r2SCAN+rVV10 run on GeSb4S7 in P2_1/m, (101) facet, top layer a half-occupied layer of S, then a half-occupied layer of S and SbS, from the bulk band edges finished: conduction band minimum below the vacuum level = 4.5 eV
r²SCAN run on LuTiSi in P4/nmm, (001) facet, top layer Lu, then Si finished: Lu surface-atom displacement along the outward normal, referenced to the slab center = -0.10 Å
HSE06 run on Ba3Ca2Si2N6 in C2/c, (001) facet, top layer Ba, then N, from the bulk band edges finished: conduction band minimum below the vacuum level = -0.3 eV
r²SCAN run on CsRb3KHg in P21/m finished: nearest-neighbour K–Hg distance = 3.63 Å, nearest-neighbour Rb–Hg distance = 3.83 Å, nearest-neighbour Cs–Hg distance = 4.59 Å